First-principles data

| formula | space group | method | reflectivity (450 nm) [%] | reflectivity (550 nm) [%] | reflectivity (633 nm) [%] | reflectivity (650 nm) [%] |
|---|---|---|---|---|---|---|
| Nb5Ge3B | #193 | DFT-r2SCAN | 48 | 52 | 55 | 55 |